{"formula": "Ta2AsPO10", "sg": "C2", "xc": "GGA-PBE", "mixing enthalpy with respect to C2/c TaPO5 and C2/c TaAsO5 [meV atom⁻¹]": 4.750}